Calculated properties

NiAuAs2 (P-3m1) / r2SCAN meta-GGA / CIELAB lightness L* 83 / CIELAB a* 1 / CIE 1976 b* coordinate 3 / colour coordinate C* (CIELAB) 3
SnCuMg<sub>14</sub> (P-6m2) / r2SCAN meta-GGA / d<sub>NN</sub>(Mg–Cu) 3.01 angstrom / shortest Mg–Mg bond length 3.04 angstrom / d<sub>NN</sub>(Mg–Sn) 3.13 angstrom